Crystal, Symmetry, Theory, Result, experiment
Gd₂Li₂KAs₃, #166, r2SCAN meta-GGA, ρ 5.19 g/cm^3; energy relative to the most stable decomposition products 9 meV per atom; cohesive energy 3.81 eV atom⁻¹, -
ZrYb₂S₄, #139, r2SCAN meta-GGA, ρ 5.97 g/cm^3; energy relative to the most stable decomposition products 79 meV per atom; cohesive energy 5.22 eV atom⁻¹; DOS(EF) 0.23 per eV per atom, -
Na(NH3)NH2, Cc, r2SCAN meta-GGA, ρ 1.32 g/cm^3; energy relative to the most stable decomposition products 16 meV per atom; cohesive energy 3.15 eV atom⁻¹, -
MoSmO₄Cl, #12, HSE06 hybrid DFT, ρ 4.52 g/cm^3, -
Cu3Fe4ThO12, Im-3, r2SCAN meta-GGA, ρ 6.92 g/cm^3; energy relative to the most stable decomposition products 24 meV per atom; cohesive energy 5.20 eV atom⁻¹; DOS(EF) 0.15 per eV per atom, -
CoI2, C2, r²SCAN+U, ρ 2.54 g/cm^3; energy relative to the most stable decomposition products 19 meV per atom, CoI2 (P-3m1): density 5.68 g/cm³ (288 to 298 K)
RhO₂H, #160, r2SCAN meta-GGA, ρ 6.08 g/cm^3; energy relative to the most stable decomposition products 48 meV per atom, -
FeNaF₃, #63, r2SCAN meta-GGA, ρ 3.89 g/cm^3; energy relative to the most stable decomposition products 30 meV per atom; cohesive energy 4.29 eV atom⁻¹, -
Mn₂CuO₅, #2, r²SCAN+U, ρ 5.23 g/cm^3; energy relative to the most stable decomposition products 22 meV per atom, -
SiPH₆I, #36, r²SCAN+D4, ρ 2.12 g/cm^3, -
Y₂LiSbO₆, #14, GGA-PBE, ρ 5.43 g/cm^3; cohesive energy 5.77 eV atom⁻¹, -
AlDy₂Ge₂, #127, r2SCAN meta-GGA, ρ 7.94 g/cm^3; energy relative to the most stable decomposition products 18 meV per atom; DOS(EF) 0.33 per eV per atom, -
NiMgH₆, #131, r2SCAN meta-GGA, ρ 2.39 g/cm^3; energy relative to the most stable decomposition products 66 meV per atom; cohesive energy 2.61 eV atom⁻¹, -
MnNaO₂, #62, r²SCAN+U+rVV10, ρ 4.21 g/cm^3; energy relative to the most stable decomposition products 52 meV per atom, "MnNaO2 (β, Pmmn): density 4.2 g/cm³"
Hg₃MgNa₂, #194, r2SCAN meta-GGA, ρ 7.53 g/cm^3; energy relative to the most stable decomposition products 60 meV per atom; cohesive energy 1.07 eV atom⁻¹; DOS(EF) 0.29 per eV per atom, -
CaCs₂GeBr₆, #225, r2SCAN meta-GGA, ρ 3.96 g/cm^3; energy relative to the most stable decomposition products 31 meV per atom; cohesive energy 3.25 eV atom⁻¹, -
KRuO3, Fd-3m, r2SCAN meta-GGA, ρ 4.56 g/cm^3; energy relative to the most stable decomposition products 14 meV per atom; cohesive energy 4.51 eV atom⁻¹, -
epsilon-Bi₂O₃, -, r2SCAN meta-GGA, ρ 8.51 g/cm^3; energy relative to the most stable decomposition products -48 meV per atom; cohesive energy 3.90 eV atom⁻¹, "Bi2O3 (P21/c): cohesive energy 1735.6 kJ/mol (298 K, standard enthalpy of atomisation); Bi2O3 (bismite, P21/c): density 9 g/cm³"
NiCuF₆, #2, r²SCAN+U, ρ 4.56 g/cm^3, -
TaAu₃S₄, #215, r2SCAN meta-GGA, ρ 7.15 g/cm^3; energy relative to the most stable decomposition products 133 meV per atom; cohesive energy 4.15 eV atom⁻¹, -
YLu₃N₄, #123, r2SCAN meta-GGA, ρ 10.19 g/cm^3; energy relative to the most stable decomposition products 10 meV per atom; cohesive energy 6.56 eV atom⁻¹, -
Ni₁₀Na₃O₂₀, #2, r²SCAN+rVV10, ρ 4.26 g/cm^3; energy relative to the most stable decomposition products 27 meV per atom; cohesive energy 4.47 eV atom⁻¹, -
UPdRb₂O₅, #123, r²SCAN+rVV10, ρ 6.86 g/cm^3; energy relative to the most stable decomposition products 48 meV per atom; cohesive energy 5.25 eV atom⁻¹, -
U₃O₆F, #11, r2SCAN meta-GGA, ρ 11.07 g/cm^3; energy relative to the most stable decomposition products 11 meV per atom; cohesive energy 7.08 eV atom⁻¹, -
Ca2MgN2, I4/mmm, GGA-PBE, ρ 2.56 g/cm^3; energy relative to the most stable decomposition products 140 meV per atom; cohesive energy 3.82 eV atom⁻¹; DOS(EF) 0.04 per eV per atom, -
SnGd₃B, #221, r2SCAN meta-GGA, ρ 7.71 g/cm^3; cohesive energy 4.79 eV atom⁻¹; DOS(EF) 0.23 per eV per atom, -
CoBe3, Pm-3m, r2SCAN meta-GGA, ρ 4.27 g/cm^3; energy relative to the most stable decomposition products 53 meV per atom; cohesive energy 4.20 eV atom⁻¹; DOS(EF) 0.44 per eV per atom, -
Ge₃Mo₄Se₁₁, #143, r²SCAN+D4, ρ 5.59 g/cm^3; energy relative to the most stable decomposition products 47 meV per atom, -
Rh₃Th₂Ge, #194, r2SCAN meta-GGA, ρ 12.49 g/cm^3; cohesive energy 6.25 eV atom⁻¹; DOS(EF) 0.384 per eV per atom, -
TaCu₃Te₄, #215, r2SCAN meta-GGA, ρ 6.89 g/cm^3; energy relative to the most stable decomposition products -93 meV per atom, -
elpasolite ScKRb₂F₆, #225, r2SCAN meta-GGA, ρ 3.34 g/cm^3; energy relative to the most stable decomposition products 10 meV per atom; cohesive energy 4.72 eV atom⁻¹, -
PtRuMg₂, #225, r2SCAN meta-GGA, ρ 9.50 g/cm^3; energy relative to the most stable decomposition products 204 meV per atom; cohesive energy 4.20 eV atom⁻¹; DOS(EF) 0.59 per eV per atom, -